compound & symmetry & system & functional & remark & result \\
\hline
La$_{4}$Pt$_{2}$AuPb & Pmm2 & - & DFT (r2SCAN) & - & electronic density of states near the Fermi level (within about 0.4 eV) 0.710 states/eV per atom; E$_{mix}$ (ref. La$_{4}$Au$_{3}$Pb and La$_{4}$Pt$_{3}$Pb, both Pmm2) 9.056 meV/atom \\
β-LiSn & I41/amd & (001) surface, 17.1 Å film & DFT (r2SCAN) & - & work function φ 4.04 eV \\
Ca$_{6}$Ag$_{16}$N & Im$\bar{3}$m & point defect $\mathrm{Hf_{Ca}}$, 1 in every 12 substituted & hybrid DFT (HSE06) & - & electronic density of states near the Fermi level (within about 0.4 eV) 0.335 states/eV per atom \\
LiAl$_{3}$In$_{2}$S$_{4}$Se$_{4}$ & P$\bar{4}$ & - & MS2 & doubtful: it includes the strain energy of another functional's geometry & formation energy per atom -0.95 eV per atom \\
Cs$_{2}$AgF$_{5}$ & P4/mmm & point defect $\mathrm{Ba_{Cs}}$, 25% Ba doping & DFT (LDA) & doubtful: the cells may be in different spin or electronic states, so their differences needn't come from the stated change & cell spin magnetic moment 0.013 μB; maximum spin magnetic moment on a single atom 0.028 μB \\
Ag$_{17}$Cu$_{3}$ & P1 & point defect $\mathrm{Cd_{Ag}}$ (site 13 of 17), 1 in every 34 substituted & DFT (LDA) & - & electronic density of states near the Fermi level (within about 0.4 eV) 0.255 states/eV per atom \\
Mo$_{4}$Pt$_{3}$Ag & Cmm2 & point defect $\mathrm{Mo_{Ag}}^{0}$, 32-atom supercell, elemental reference states & DFT (r2SCAN) & - & formation enthalpy -1.30 eV \\
Cs$_{2}$V$_{5}$O$_{13}$ & I4mm & point defect $\mathrm{S_{O}}$ (site 4 of 4), 1 in every 26 substituted & HSEsol & - & calculated largest gap near E$_{F}$ 2.259 eV; calculated E$_{LUMO}$ − E$_{HOMO}$ 2.259 eV; cell spin magnetic moment 2 μB; maximum spin magnetic moment on a single atom 0.709 μB \\
Al$_{7}$P$_{2}$As$_{5}$ & I$\bar{4}$m2 & point defect $\mathrm{V_{Al}}^{0}$ (site 1 of 4), 70-site supercell & DFT (r2SCAN) & - & cell spin magnetic moment 3 μB; maximum spin magnetic moment on a single atom 0.319 μB \\
Cr$_{2}$TiW$_{2}$N$_{5}$ & P3m1 & - & DFT (r2SCAN) & - & a 2.813 Å; lattice constant c 13.54 Å \\
La$_{3}$Pt$_{3}$P$_{2}$ & Cmcm & - & HLE17 & - & electronic density of states near the Fermi level (within about 0.4 eV) 1.011 states/eV per atom \\
Sc$_{3}$SnO & Pm$\bar{3}$m & point defect $\mathrm{V_{Sn}}^{0}$, 35-site supercell & SOGGA & - & electronic density of states near the Fermi level (within about 0.4 eV) 0.850 states/eV per atom \\